Simulation summary

| Formula | Case | Functional | Remark | ¹⁷O quadrupolar coupling constant C_Q [MHz] | Asymmetry ηQ of the quadrupole coupling tensor |
|---|---|---|---|---|---|
| amorphous InGaZnO4 (cooled at 3 K/ps) | O atom (bonded to 1 In, 1 Ga and 1 Zn; 3.91 Å from the defect) (the lower in coupling of 2 such) at an O vacancy (charge +2; the missing O was bonded to 2 In and 1 Zn; nearest metals In at 2.2 Å, Zn at 2.5 Å, Ga at 2.9 Å, In at 3.4 Å and Zn at 3.5 Å) | r2SCAN | such values missed their lab check; a learned potential made the glass | 4.81 | 0.35 |